{"compound": "CoTi₆Se₂", "space_group": "P6̄2m", "method": "DFT-r2SCAN", "CIE 1976 lightness": 79, "CIELAB a*": 2, "b* coordinate in CIELAB colour space": 7, "C*ab": 8}
{"compound": "MgZr6In", "space_group": "Pm-3", "method": "DFT-r2SCAN", "CIE 1976 lightness": 84, "CIELAB a*": 0.00, "b* coordinate in CIELAB colour space": 0.00, "C*ab": 0.00}
{"compound": "CuPdZr", "space_group": "I4mm", "method": "DFT-r2SCAN", "CIE 1976 lightness": 74, "CIELAB a*": 1, "b* coordinate in CIELAB colour space": 7, "C*ab": 7}
{"compound": "Pt₂RhCr", "space_group": "P4/mmm", "method": "DFT-r2SCAN", "CIE 1976 lightness": 83, "CIELAB a*": 1, "b* coordinate in CIELAB colour space": -5, "C*ab": 6}
{"compound": "tantalum diselenide", "space_group": "R3̄m", "method": "r²SCAN+rVV10", "CIE 1976 lightness": 67, "CIELAB a*": 8, "b* coordinate in CIELAB colour space": 24, "C*ab": 26}
{"compound": "Ti5S2", "space_group": "C2/c", "method": "DFT-r2SCAN", "CIE 1976 lightness": 80, "CIELAB a*": 0.00, "b* coordinate in CIELAB colour space": 3, "C*ab": 3}
{"compound": "AlCa₂Ge₂", "space_group": "C2/m", "method": "DFT-r2SCAN", "CIE 1976 lightness": 75, "CIELAB a*": 0.00, "b* coordinate in CIELAB colour space": -2, "C*ab": 2}
{"compound": "In₁₂YCa₃", "space_group": "P4/mmm", "method": "DFT-r2SCAN", "CIE 1976 lightness": 92, "CIELAB a*": 0.00, "b* coordinate in CIELAB colour space": 2, "C*ab": 2}
{"compound": "GaRh₃Mg₂", "space_group": "P3̄m1", "method": "DFT-r2SCAN", "CIE 1976 lightness": 77, "CIELAB a*": 2, "b* coordinate in CIELAB colour space": 1, "C*ab": 2}
{"compound": "AlAu₂Hf₂", "space_group": "Cmmm", "method": "DFT-r2SCAN", "CIE 1976 lightness": 77, "CIELAB a*": -1, "b* coordinate in CIELAB colour space": 2, "C*ab": 3}
{"compound": "Rh₃CoFe₄", "space_group": "P4/mmm", "method": "DFT-r2SCAN", "CIE 1976 lightness": 79, "CIELAB a*": 0.00, "b* coordinate in CIELAB colour space": -4, "C*ab": 4}
{"compound": "GaMgCu₂S₄", "space_group": "I4̄2m", "method": "DFT-r2SCAN", "CIE 1976 lightness": 40, "CIELAB a*": 0.00, "b* coordinate in CIELAB colour space": -12, "C*ab": 12}